Calculated properties

| compound | space group | system | method | remark | result | experiment |
|---|---|---|---|---|---|---|
| K2PdF6 (potassium hexafluoropalladate(IV)) | P-3m1 | point defect Cu_Pd, 1 in every 6 substituted | DFT (PBEsol) | - | energy of substitution 1.45 eV | - |
| Ag1 C1 N1 O1 | P2_1/m | 2D form, 3L | r2SCAN+D3(BJ) | - | calculated minimum vertical band gap 3.555 eV | - |
| AgCu8 | R-3 | (10-11) surface, 3.8 Å film | SG4 | - | calculated electronic band gap 0.00 eV | - |
| Mg3 S1 Se3 Sn1 | Cm | - | HSE06 hybrid DFT | - | volume 21.5 Å3/atom | - |
| Pd2 Y3 Zn1 | P4/mmm | point defect Co_Pd, 1 in every 8 substituted | r2SCAN+rVV10 | - | density of states N(E) averaged over approximately EF ± 0.4 eV 0.645 states/eV per atom | - |
| hexagonal tungsten silicide | - | point defect C_Si, 1 in every 18 substituted | r2SCAN0 | - | calculated max. energy gap near EF 0.910 eV; calculated highest occupied to lowest unoccupied eigenvalue gap 0.910 eV | WSi2 (hexagonal, P6222): band gap 0.4 eV (film, thermal gap from intrinsic region above 800 K, metastable phase, sheet resistivity vs temperature) |
| Ba5 Ga1 Zn4 | P4/mmm | - | r2SCAN meta-GGA | - | volume 33.9 Å3/atom | - |
| Ba2CaF6 | Immm | (010) surface, 5.9 Å film | r2SCAN meta-GGA | - | mean nearest-neighbour (NN) spacing 2.353 angstrom; slab thickness between the outermost nuclei 5.654 angstrom; minimum atomic pair distance r_min 2.176 angstrom | - |
| B1 Pt2 Rh1 | Pmmn | neutral point defect Pt_Rh, periodic cell with 32 atoms | r2SCAN meta-GGA | - | mean radial shift ⟨Δr⟩ of the defect's first neighbours (negative if inward) 0.041 angstrom; maximum host-atom displacement 0.043 angstrom | - |
| Mg1 Pd9 Ta2 | P4/mmm | - | HSE06 hybrid DFT | - | density of states N(E) averaged over approximately EF ± 0.4 eV 0.328 states/eV per atom | - |
| Sr2CoO2Cl2 | I4/mmm | Al substituting for Co, 1 in 5 | WC | - | density of states N(E) averaged over approximately EF ± 0.4 eV 0.311 states/eV per atom; spin polarization around the Fermi energy -78.12 %; total spin magnetic moment of the cell 9.47 Bohr magnetons; max. atomic spin moment ms 2.091 Bohr magnetons | - |
| Pd1 Sb5 Ti10 | C2 | neutral point defect Pd_Ti (6-fold site), 32-atom cell, μi = μi(pure element) | r2SCAN+D3(BJ)-ATM | - | ΔEf 0.69 eV | - |
| Co1 Ni3 Pd4 | P3m1 | (11-20)-oriented surface, 5.3 Å thick layer | DFT (PBEsol) | - | mean nearest-neighbour (NN) spacing 2.438 angstrom; slab thickness between the outermost nuclei 4.132 angstrom; minimum atomic pair distance r_min 2.287 angstrom | - |
| Ag5BiTe6 | C2/m | neutral Te-on-Ag antisite (site 1 of 3), 36-atom cell | HSE06 hybrid DFT | - | density of states N(E) averaged over approximately EF ± 0.4 eV 0.455 states/eV per atom | - |
| GaTaO4 (gallium orthotantalate) | C2/m | (001)-oriented surface, 12.8 Å thick layer | r2SCAN meta-GGA | - | conduction band minimum below the vacuum level 3.05 eV | - |
| SrFeO2Cl | C2/m | neutral Fe vacancy, 30-atom cell, from the pure elements | DFT (PBEsol) | not the ground state | ΔEf 1.68 eV | - |
| SnAs (tin monoarsenide) | - | 2D form | r2SCAN meta-GGA | - | calculated max. energy gap near EF 1.485 eV; calculated highest occupied to lowest unoccupied eigenvalue gap 1.485 eV | - |
| Bi2 Cu1 Zr6 | P31m | point defect As_Bi, 1 in every 6 substituted | r2SCAN meta-GGA | - | a-axis lattice constant 7.764 angstrom; c-axis lattice parameter 3.791 angstrom; mean dopant–neighbour distance over the 9 closest atoms 2.937 angstrom; volumetric strain based on volume per atom -2.004 % | - |
| Cs2 Fe1 H6 Na1 | P-3m1 | - | PBEsol+DMFT | - | largest lasting magnetic moment of any d shell in the paramagnetic regime 1.147 Bohr magnetons; maximum short-time (τ = 0) d-shell moment 1.640 Bohr magnetons | - |
| Bi1 Lu1 O4 | P2/c | (001)-oriented surface, 10.8 Å thick layer | rev-vdW-DF2 | doubtful: it includes the strain energy of another functional's geometry | surface formation energy 1.21 J m-2 | - |
| Ag8 Cu1 In3 | P3m1 | neutral point defect Ag_Cu, 48-atom cell, μi = μi(pure element) | r2SCAN+rVV10+SOC | doubtful: it includes the strain energy of another functional's geometry | ΔEf -0.78 eV | - |
| ZnGa2S4 (zinc gallium sulfide) | Cm | - | rev-vdW-DF2 | - | density of states N(E) averaged over approximately EF ± 0.4 eV 0.102 states/eV per atom | - |
| Co8NiB2Si4 | I-42m | - | r2SCAN meta-GGA | - | a-axis lattice constant 8.511 angstrom; c-axis lattice parameter 4.083 angstrom | - |
| Mo6 Ni1 Pt1 | P4/mmm | neutral point defect Mo_Pt, periodic cell with 32 atoms | HSE03 | - | density of states N(E) averaged over approximately EF ± 0.4 eV 0.761 states/eV per atom | - |